DFT results

B$_{4}$O$_{7}$Pb [No. 31]
functional: RPBE
E$_{f}$: -2.1 eV atom⁻¹
experiment: formation enthalpy -2858 kJ/mol (298 K)